## hydroxylated monoclinic HfO2(-111), with 2.3 terminal OH and 2.3 bridging OH per nm², surface O atom (bonded to Hf, and to Hf of the adsorbate; 0.1 Å above the adsorbate-free surface's top heavy atom) beside reacted Hf(NEt2)4 (turned into C16H41HfN4 (with H from the slab, on O)), coverage 0.57 per nm²
HSE06 ΔSCF on r2SCAN+rVV10 geometries results
remark: its lab check passed, but had no case like this; other products may be lower
binding energy Eb of the oxygen 1s level with respect to the vacuum level of the surface without adsorbates (calibrated to one measured line): 533.90 eV
O 1s core-level shift with respect to the substrate line: -1.30 eV

## α-cristobalite SiO2(101) with 4.9 single silanols per nm², surface O atom (bonded to H and Si, and to Y of the adsorbate; donating an H bond to O; 0.1 Å below the adsorbate-free surface's top heavy atom) beside the adsorbed product of the step O-H* + YCp3 → O-Y(C5H5)2* + CpH, coverage 0.61 per nm²
HSE06 ΔSCF on r2SCAN+rVV10 geometries results
remark: its lab check passed, but had no case like this; the product may have lower forms
binding energy Eb of the oxygen 1s level with respect to the vacuum level of the surface without adsorbates (calibrated to one measured line): 539.03 eV
O 1s core-level shift with respect to the substrate line: 1.08 eV